First-principles data

CsCl-type TlI by r2SCAN -> D_calc 7.19 g/cm^3, energy relative to the most stable decomposition products 20 meV atom⁻¹, atomization energy per atom 2.41 eV per atom; vs expt.: density = 7.45 g/cm³ (cubic, calculated from unit cell), cohesive energy = 98.9 kcal/mol, or 2.14 eV per atom (CsCl type)
LiFeAlSi in F4̄3m, no spin by r2SCAN -> bulk modulus B0 141 GPa
Tl₂Cu₂HfTe₄ in Ibam by r2SCAN+rVV10 -> enthalpy of formation -0.40 eV per atom
AgVO₃ in Pbcm by PBE -> D_calc 4.86 g/cm^3, energy relative to the most stable decomposition products 43 meV atom⁻¹, atomization energy per atom 5.11 eV per atom; vs expt.: AgVO3 (orthorhombic): density = 5200 kg/m³
L11 CoPt by r2SCAN -> D_calc 15.75 g/cm^3, energy relative to the most stable decomposition products 87 meV atom⁻¹, atomization energy per atom 5.25 eV per atom, total density of states (TDOS) at EF 0.87 per eV per atom; vs expt.: CoPt (P4/mmm): density = 15.5 g/cm³ (permanent magnet grade)
Tl₅Se₂Br in I4/mcm by r2SCAN+rVV10 -> net magnetic moment μ 0.00 μB/atom
Ni₄MnCl₁₀ in C2/m by r2SCAN+U (remark: the magnetic order is undecided) -> net magnetic moment μ 0.00 μB/atom
BiO₂ in C2/c by r2SCAN -> enthalpy of formation -1.07 eV per atom